Crystal & Case & Method & E$_{mix}$ (reference: In$_8$Se$_5$S$_3$ and Ga$_8$Se$_5$S$_3$ sheets of the same type) [meV per atom] \\
\hline
In6Ga2Se5S3 & sheet & MACE-MPA-0 (machine-learned potential) & 10.01 \\